| compound | symmetry | theory | remark | mixing enthalpy with respect to Fm3̄m Ba₂MgWO₆ and Fm3̄m Sr₂MgWO₆ [meV atom⁻¹] |
|---|---|---|---|---|
| BaSrMgWO6 | F-43m | DFT (r2SCAN) | doubtful: the cell and its end members may not have kept one structure | 9.127 |